Compound & Space group & Case & measured & Theory & Result \\
\hline
Zn2SiO4-II & - & - & - & HSE06 & net spin moment 0.00 μB/atom \\
LiAl(SO3)2·10H2O & P1 & - & - & HSE06 & calculated energy gap 6.32 eV \\
SrTiTeO5 & P21/m & - & - & r2SCAN & V/N 13.6 Å³/atom \\
rhombohedral In2Ga11N8 & #160 & no spin & - & r2SCAN & calculated energy gap 0.00 eV \\
hexagonal SrCuAs & #194 & - & - & HSE06, on r2SCAN+U's cells & HSE06 hydrostatic gap deformation potential ∂Eg/∂ln V 0.21 eV; pressure coefficient of the HSE06 band gap -3.5 meV per GPa \\
cubic HfCr2 & #227 & - & HfCr2 (C14, P63/mmc): density = 10.2 g/cm³ & r2SCAN+rVV10 & ρ 10.78 g/cm³; ΔE vs. competing phases 79 meV per atom; atomization energy per atom 4.65 eV atom⁻¹; DOS(EF) 0.49 per eV per atom \\
Ni4Pd13Sn3 & Imma & - & - & r2SCAN & ρ 11.05 g/cm³; ΔE vs. competing phases 38 meV per atom; atomization energy per atom 4.36 eV atom⁻¹; DOS(EF) 0.48 per eV per atom \\
rhombohedral Fe7CoAlSn & #160 & compare: mixture & - & RPBE & Eg (RPBE) 0.00 eV \\